Calculated properties

[r2SCAN+rVV10] ferroelectric o-phase (Pca21) Hf0.5Zr0.5O2 (001) layer between two grounded Ti-terminated TiN (111) contacts, 8 cation planes thick, ordered alloy, rock-salt TiN strained to fit the film, abrupt single-domain model, polarization counted from cubic fluorite, with Pt in place of the metal of the electrode's first plane at its top interface, polarized toward the top interface, at the interface that the polarization points toward (remark: not checked against measurements; an electrode reconstructed): areal density of contacts from the film's Hf to the electrode's Pt = 12.6 per nm², shortest length of contacts from the film's Hf to the electrode's Pt = 2.70 Å, mean length of contacts from the film's Hf to the electrode's Pt = 2.93 Å